First-principles data

Q: What does transition-state theory on rev-vdW-DF2//r2SCAN+rVV10 (no better than guessing on published processes) give for the initial uptake of (1-ethyl-1,4-cyclohexadiene)(ethylbenzene)ruthenium with no inhibitor on bare Ru(0001) versus amorphous Si2N2O with 1.7 NH2, 3.4 OH and 3.4 NH per nm² (precursor pressure at the surface 10 Pa) (remark: this method missed its lab check on sticking probabilities; first steps on ideal surfaces, not a film's selectivity; one patch of a glass that a learned potential made; the limits are for a further step that takes 1 s or no time; the slab has a lower form; this approach missed its lab check on selectivity; uptake on Ru(0001) may be too high; uptake on Si2N2O may be too low)?
A: The lower limit of log10 of the uptake-rate ratio Ru(0001)/Si<sub>2</sub>N<sub>2</sub>O at 150 °C is 15.2, the lower limit of log10 of the uptake-rate ratio Ru(0001)/Si<sub>2</sub>N<sub>2</sub>O at 250 °C is 13.6, the lower limit of log10 of the uptake-rate ratio Ru(0001)/Si<sub>2</sub>N<sub>2</sub>O at 350 °C is 12.4, the upper bound on log10 of the uptake-rate ratio, Ru(0001) to Si<sub>2</sub>N<sub>2</sub>O, at 150 °C is 18.8, the upper bound on log10 of the uptake-rate ratio, Ru(0001) to Si<sub>2</sub>N<sub>2</sub>O, at 250 °C is 19.1 and the upper bound on log10 of the uptake-rate ratio, Ru(0001) to Si<sub>2</sub>N<sub>2</sub>O, at 350 °C is 19.2.